Simulation summary

[r2SCAN+rVV10] monolayer GaSe-type AlSe on a polar monolayer of CuInP2Se6, √3×√3 on 1×1 cells, rotated by 30°, the polar layer strained to fit, the polar layer's dipole away from GaSe-type AlSe, which lies on its side without the Cu (remark: not checked against measurements): calculated energy band gap = 1.30 eV
[PBEsol] hydroxylated α-Al2O3(0001) surface with 15.3 bridging OH groups per nm², band of the symmetric C-H stretch of CH3 bonded to Si (3 modes per cell) at the reacting site before the step O-SiMe3* + ZnEt2 → O-ZnEt* + SiMe3Et (earlier: SiMe3(NMe2) binds at O-H and loses NMe2 as HNMe2), cell covering 1.4 square nanometres: average length of the stretching bonds = 1.105 angstrom
[HSE06 on r2SCAN geometries] reduced-density amorphous InGaZnO4 (ρ = 5.53 g cm⁻³), O atom (bonded to 1 In, 1 Ga and 1 Zn; to 1 In, 1 Ga and 2 Zn without the defect; 2.23 Å from the defect) at an O vacancy with one H 3.2 Å away (charge -1; as H on metal; the missing O was bonded to 3 In and 1 Ga; the metals nearest to the vacant site are Zn at 1.4 Å, In at 1.8 Å, In at 2.3 Å, Ga at 3.0 Å and Ga at 3.5 Å) (remark: such values missed their lab check; a learned potential made the glass; metals trap two of the electrons, and in HSE06 such forms are almost never as stable as charge +1; includes a lasting rearrangement of the glass): NQCC C_Q for ¹⁷O = 5.89 MHz
[r2SCAN+rVV10] chlorinated monoclinic HfO2(-111), with 9.2 Cl per nm², reaction Hf(NH2)3* + Cl* + NH3(g) → Hf(NH2)4* + HCl(g) at a top Hf atom (originally bonded to 4 O and 3 Cl), 1.31 nm² cell (remark: not checked against measurements; includes the strain of a crowded layer; may include a rearrangement of the surface): ligand uptake energy (negative = exothermic) = 0.60 eV
[PBEsol on HSE06 geometries] wurtzite AlN (P63mc), Mg on Al's site next to Ti on Al's site, charge -1, spin 1/2, about Cs symmetry, nucleus: Al with 4 N at 1.84 to 1.90 Å, 3.12 Å from the atom with the most spin, mean of 2 alike (remark: the isotropic part lacks core polarization): isotropic component of the aluminum-27 hyperfine interaction = 7.42 MHz, ²⁷Al dipolar hyperfine coupling b (A∥ = a_iso + 2b) = 0.93 MHz
[r2SCAN+rVV10] α-cristobalite SiO2(101) with 4.9 single silanols per nm², band of the Si-O stretch of O bonded to Si and Ta (mixed with the motion of the slab's own bonds; one mode per cell) at the reacting site before the step Ta-O-H* + HfCl4 → Ta-O-HfCl3* + HCl (earlier: TaCl5 binds at O-H and loses Cl as HCl, then H2O replaces the grafted group's Cl with OH, releasing HCl (four times)), 1.6 nm² cell: average length of the stretching bonds = 1.607 angstrom, Cartesian interatomic force constant along the bond = 26.2 eV/Å², participation of the named motion in the band = 56 %
[LAK on r2SCAN geometries] amorphous In-Ga-Zn oxide (In:Ga:Zn = 2:1:3), Zn atom (bonded to 4 O; 3.85 Å from the defect) at an O vacancy holding two H (charge 0; as two H on metals; the missing O was bonded to 4 In; nearest metals In at 2.2 Å, In at 2.3 Å, In at 2.4 Å, In at 2.8 Å and Zn at 3.0 Å) (remark: such values missed their lab check; a learned potential made the glass): ⁶⁷Zn quadrupole coupling C_Q (eQV_zz/h) = -14.1 MHz
[PBEsol ΔSCF on r2SCAN+rVV10 geometries] bare (111)-oriented copper surface, surface Cu atom (bonded to 9 Cu, and to C of the adsorbate; 0.1 Å above the adsorbate-free surface's top heavy atom; one of 3 alike) beside the adsorbed product of the step W(CO)6 → W(CO)5* + CO*, adsorbed at a surface density of 1.14 × 10¹⁴ per cm² (remark: its lab check passed, but had no case like this; the product may have lower forms): binding energy of the Cu 2p3/2 photoemission line (zero at the Fermi level, calibrated using one measured line) = 933.00 eV, Cu 2p3/2 BE shift from the substrate signal = 0.19 eV
[optB88-vdW//rev-vdW-DF2] reaction Ru(dmpd)2* → Ru(CH3C(CH2)CHC(CH2)CH2)(dmpd)* + H* on Ru(10-15) precovered with 5.9 O per nm², 1.69 nm² cell, dmpd: 2,4-dimethylpentadienyl (remark: the same calculation in rev-vdW-DF2 missed its lab check on clean surfaces' barriers; the layer rearranges into a higher form than its reference, and a lower one may exist; the search may have missed a lower arrangement of the layer; it binds differently on the clean surface): TS energy shift, covered minus clean surface, gas-referenced = 1.61 eV
[DD-r2SCAN] wurtzite GaN (P63mc), Cd on Ga's site next to a vacancy of Ga, net spin 1 μB at charge +1 and 0 μB at charge 0 (remark: the same atoms are lower as another defect; such values missed their lab check): vertical emission energy for radiative capture of an electron by the defect in charge state +1 = 1.64 eV, vertical excitation energy from the defect level to the CBM, initial charge state 0 = 2.95 eV, classical (Franck-Condon) emission energy for radiative hole capture at charge 0 = 0.74 eV, vertical valence-band-to-defect transition energy, initial charge +1 = 2.05 eV
[LAK on r2SCAN geometries] amorphous In-Ga-Zn-O (In:Ga:Zn = 2:1:1), O atom (bonded to 2 In and 1 Ga; 3.82 Å from the defect) at interstitial H (charge +1; as a hydroxyl; nearest metals Ga at 2.3 Å, In at 2.6 Å, In at 2.8 Å, Ga at 3.1 Å and In at 3.2 Å) (remark: such values missed their lab check; a learned potential made the glass; includes a lasting rearrangement of the glass): NQCC C_Q for ¹⁷O = 4.67 MHz
[rev-vdW-DF2] bilayer heterojunction with a BN top layer and a polar CuInP2Se6 bottom layer, √7×√7 overlayer rotated by 19° on a 1×1 polar layer strained to match it, the polar layer's out-of-plane polarization pointing into BN, which sits on the side holding the Cu (remark: not checked against measurements; sensitive to the choice of valence shells): Eb = 15.96 meV/Å^2, spacing of the atomic planes bounding the van der Waals gap = 3.440 angstrom